Computed values

With r²SCAN, we obtain for Cl on Se's site next to Cl on Se's site in 2H-WSe2 (P63/mmc) (2H polytype, at the measured lattice, charge 0) (remark: such values missed their lab check, which had only other elements) an initial-state W 4f binding-energy shift from the perfect crystal (mean over 3 atoms 1.7 Å from the defect's centre) of 0.38 eV, an initial-state Se 3d binding-energy shift from the perfect crystal (mean over 11 atoms 3.6 Å from the defect's centre) of 0.08 eV and an initial-state W 4f binding-energy shift from the perfect crystal (mean over 3 atoms 3.8 Å from the defect's centre) of 0.11 eV.
With harmonic transition-state theory on RPBE//rev-vdW-DF2, we obtain for the reaction cyclo[C(CHCH3)CHCHCHCH]* → cyclo[C(CHCH2)CHCHCHCH]* + H* on Ir(211) a log10 of the forward rate constant in s⁻¹ (200 °C) of 8.1, a log10 of the forward rate constant in s⁻¹ (300 °C) of 8.8, a log10 of the forward rate constant in s⁻¹ (400 °C) of 9.3, a log10 of the backward rate constant in s⁻¹ (300 °C, per site at unit coverages) of 3.6 and a log10 of the reaction probability per collision from the gas (300 °C) of 0.0.
Calculations on single F atom adsorbed on an a-HfO<sub>2</sub> slab bearing 6.7 OH per square nanometre (adsorbate surface density 0.84 × 10¹⁸ m⁻²) with ωB97M-V//r2SCAN+rVV10 (remark: not checked against measurements; one small patch, and a learned potential made the glass) yield an adsorption energy (negative if bound) of -2.52 eV and an adsorption energy (against half a free F2 molecule) of -1.70 eV.
Calculations on the gas-phase reaction ReO3Me → ReO2Me + O with a collision-limit estimate on ωB97M(2)//PBE0-D3(BJ) (remark: not checked against measurements; a ground state's spin is unsure) yield a log10 of an upper bound on the high-pressure rate constant in s⁻¹ (200 °C) of -52.5, a log10 of an upper bound on the high-pressure rate constant in s⁻¹ (300 °C) of -40.2 and a log10 of an upper bound on the high-pressure rate constant in s⁻¹ (400 °C) of -31.6.
Calculations on an O atom (bonded to 1 In, 1 Ga and 1 Zn; to 2 In, 1 Ga and 1 Zn without the defect; 1.93 Å from the defect) at an O vacancy holding two H (charge +2; as one H on metal and a hydroxyl; the missing O was bonded to 2 In and 2 Zn; nearest metals Zn at 1.9 Å, In at 2.2 Å, In at 2.2 Å, Zn at 2.6 Å and Zn at 3.5 Å) in amorphous In-Ga-Zn-O (In:Ga:Zn = 2:1:1) with HSE06 on r2SCAN geometries (remark: such values missed their lab check; a learned potential made the glass; the sign means little, as η is near 1) yield a quadrupole coupling C_Q of ¹⁷O of -3.61 MHz.
Calculations on CHC adsorbed on Co/Si-terminated CoSi(100) precovered with 9.4 SiCl per nm² (1.17 nm² cell) with rev-vdW-DF2 (remark: the layer rearranges into a higher form than its reference, and a lower one may exist) yield a shortest bond from adsorbate C to surface Si of 1.90 Å, a shortest bond from adsorbate C to surface Co of 1.90 Å, a C-C bond length within the adsorbate of 1.40 Å and a C-H bond length within the adsorbate of 1.10 Å.
With r2SCAN with HSE06 band edges, we obtain for an interstitial F atom (F<sub>i</sub>) in wurtzite ZnO (P6<sub>3</sub>mc, no. 186) (remark: a lower state may be missing; a further charge may be stable) a highest stable charge of 0.00 e and a lowest stable charge of -1 e.
With r2SCAN+rVV10//rev-vdW-DF2, we obtain for the reaction cyclo[CCCCH(O)CHCH]* → CCHCHCH(O)CC* on Mo(321) (remark: the same calculation in rev-vdW-DF2 missed its lab check; the barrier may be too low, as DFT didn't follow the whole path) an activation barrier from the adsorbed reactant of 0.69 eV.
Calculations on the reaction H* + H* → H2(g) (recombinative desorption) at neighbouring atoms of two dimers in one row (Si-H and Si-H) on otherwise clean silicon (001) surface with 2×1 periodicity and a single antimony atom immediately below the reaction site (cell cross-section 2.36 nm² parallel to the surface) with HSE06-D3(BJ)//r2SCAN+rVV10 (remark: not checked against measurements; its electronic state is in doubt) yield a reaction energy (to the separated products) of 2.05 eV, a reaction energy (to the adsorbed products, before desorption) of 1.96 eV and a desorption energy of the gaseous product of 0.09 eV.
With transition-state theory on r2SCAN-D4//PBE0-D3(BJ), we obtain for the gas-phase reaction InH2(NHtBu) → InH + tBuNH2 (remark: not checked against measurements) a log10 of the high-pressure rate constant in s⁻¹ (200 °C) of -6.2, a log10 of the high-pressure rate constant in s⁻¹ (300 °C) of -2.8 and a log10 of the high-pressure rate constant in s⁻¹ (400 °C) of -0.4.
With PBEsol, we obtain for an interstitial Al atom (Al<sub>i</sub>) in 3C-SiC (F-43m, no. 216) (in the most stable geometry along its diffusion pathway) (remark: not checked against measurements) a relaxation volume (charge +3, Fermi level at the valence band top) of 11.7 Å³ and a relaxation volume (charge +3, Fermi level at the conduction band bottom) of 9.8 Å³.
Calculations on Nb in place of Li at the 180° domain wall on (11-20) in R3c LiNbO3 (the Y wall, charge +4, defect at (0.25, 0.25, 0.25) of the non-polar parent's rhombohedral cell, one defect per 82 Å² of wall) with r2SCAN+rVV10 (remark: not checked against measurements; uncorrected for its images' field, which can attract the wall) yield a size of its energy difference between the two domains of 0.001 eV.
Calculations on an In atom (bonded to 5 O at 2.01 to 2.23 Å) in In-Ga-O in the amorphous phase (In:Ga at. ratio 3:1) (defect-free quenched configuration #4) with r²SCAN (remark: such values missed their lab check, which had only other elements; a learned potential made the glass) yield a quadrupole coupling C_Q of ¹¹⁵In of -287 MHz and a field-gradient asymmetry η of 0.40.
With r²SCAN, we obtain for an O atom (bonded to 3 Ga and 1 Zn; to 2 Ga and 1 Zn without the defect; 3.02 Å from the defect) at an O vacancy holding one H (charge -1; as H on metal; the missing O was bonded to 3 Ga; nearest metals Ga at 1.4 Å, Ga at 1.6 Å, Ga at 2.2 Å, Ga at 3.4 Å and Zn at 3.4 Å) in Ga-Zn-O in the amorphous phase (Ga:Zn at. ratio 2:1) (remark: such values missed their lab check; a learned potential made the glass; metals trap two of the electrons, and in HSE06 such forms are almost never as stable as charge +1; the sign means little, as η is near 1) a quadrupole coupling C_Q of ¹⁷O of -3.14 MHz and a field-gradient asymmetry η of 0.95.
Calculations on the bound S–vacancy pair, with the vacancy on the Si site, in Ru1 Si1 (Pm-3m, no. 221) (S with 8 Ru and 5 Si neighbors) with r²SCAN yield a shortest S-Ru distance of 2.40 Å, a shortest S-Si distance of 2.78 Å and a distance of S from the nearest ideal Si site (a vacated one) of 0.21 Å.
Calculations on B on Si's site next to interstitial Cu in α-quartz SiO2 (P3221) (charge -1, spin 1/2, about C2 symmetry, nucleus: O with 2 Si at 1.60 to 1.71 Å, 2.57 Å from the atom with the most spin, mean of 2 alike) with r2SCAN on HSE06 geometries (remark: this charge is never the stable one) yield a quadrupole coupling eQVzz/h of ¹⁷O of -4.31 MHz and a net spin on the atom (in its Voronoi cell) of 0.154 electrons.
Calculations on a shorted capacitor of tetragonal (P4mm) BaTiO3 (001) between Ni-ended NiAl(001) electrodes (17 cation planes thick, ending in TiO2, CsCl-type NiAl strained to fit the film, abrupt single-domain model, at the interface that the polarization points toward) with r2SCAN+rVV10 (remark: not checked against measurements) yield an areal density of contacts from the film's Ti to the electrode's Al of 6.4 per nm², a shortest length of contacts from the film's Ti to the electrode's Al of 3.22 Å and a mean length of contacts from the film's Ti to the electrode's Al of 3.22 Å.
With r2SCAN-D4//PBE0-D3(BJ), we obtain for the gas-phase reaction Mo(acac)3 + NH3 → Mo(NH2)(acac)2 + Hacac (acac: acetylacetonato) (remark: not checked against measurements) a reaction enthalpy at 298 K of 162.4 kJ/mol.
Calculations on orthorhombic antipolar ZrO<sub>2</sub> (space group No. 61, Pbca) containing scandium on 6.25% of its cation sites and charge-balancing oxygen vacancies on 1.56% of its O sites (in-plane lattice fixed to the polar phase's (111) plane at -2% biaxial strain, most stable orientation of this phase, one Zr<sub>30</sub>Sc<sub>2</sub>O<sub>63</sub> special quasirandom structure) with LDA (remark: not checked against measurements) yield an energy relative to the polar Pca21 film of -13.9 meV per formula unit.
With r2SCAN+rVV10//rev-vdW-DF2, we obtain for scission of surface-bound CCCHCC into surface-bound CCHCC and a carbon adatom on Ru(10-11) (remark: the same calculation in rev-vdW-DF2 missed its lab check) an activation barrier from the adsorbed reactant of 0.88 eV.
Calculations on As_Se in free-standing monolayer 2H-MoSe<sub>2</sub> with dielectric-dependent range-separated hybrid r2SCAN yield a most stable charge with Fermi level in mid gap of -1 e, a highest stable charge of 1 e and a lowest stable charge of -1 e.
Calculations on Sn on Ga's site with added F near the interface of amorphous SiO<sub>2</sub> on amorphous InGaZnO<sub>4</sub> (model 2) (distance from interface 1 into the amorphous InGaZnO<sub>4</sub>: 2.5 Å) with HSE06 (remark: one site in one model; includes a wider rearrangement of the stack; its depth differs with its charge; not checked against measurements) yield a binding energy (positive if bound) relative to a free F atom (Fermi level at the VBM of amorphous InGaZnO4) of 2.12 eV.
With HSE06, we obtain for Zr on Mo's site beside an adatom of H in free-standing monolayer 2H-MoS2 a most stable charge with Fermi level in mid gap of -1 e, a highest stable charge of 0.00 e and a lowest stable charge of -1 e.
With binary-encounter-Bethe (BEB) theory on Hartree-Fock orbitals with an ωB97M-V threshold, we obtain for gaseous SbOF (name: fluorooxoantimony) (remark: not checked against measurements) an electron-impact ionization rate coefficient (Maxwellian electrons, kT = 2 eV) of 1e-16 m³/s, an electron-impact ionization rate coefficient (Maxwellian electrons, kT = 3 eV) of 9.3e-16 m³/s, an electron-impact ionization rate coefficient (Maxwellian electrons, kT = 5 eV) of 6.7e-15 m³/s and an electron-impact ionization rate coefficient (Maxwellian electrons, kT = 10 eV) of 3.8e-14 m³/s.